DFT results

Within hybrid DFT (HSE06), the oxygen-vacancy–chlorine complex near the interface of SiO$_2$-capped polar GaN (0.7 Å into the amorphous SiO2 from interface 1, the Ga face, (0001), of GaN against SiO2) (remark: one site in one model; not checked against measurements) is found to have a binding energy (positive if bound) relative to a free Cl atom (charge +1 before and after) of 4.50 eV, a binding energy (positive if bound) relative to a free Cl atom (charge 0 before and after) of 2.95 eV, a binding energy (positive if bound) relative to a free Cl atom (Fermi level at the VBM of GaN) of 2.48 eV and a binding energy (positive if bound) relative to a free Cl atom (Fermi level at mid-gap of GaN) of 4.08 eV. Within DFT (r2SCAN), V_O + Cl near the Al$_2$SiO$_5$/GaN(0001) interface (0.8 Å into the amorphous Al2SiO5 from interface 1, the Ga face, (0001), of GaN against Al2SiO5) (remark: one site in one model; not checked against measurements) is found to have a binding energy (positive if bound) relative to a free Cl atom (charge +1 before and after) of 3.60 eV and a binding energy (positive if bound) relative to a free Cl atom (Fermi level at the CBM of GaN) of 3.43 eV.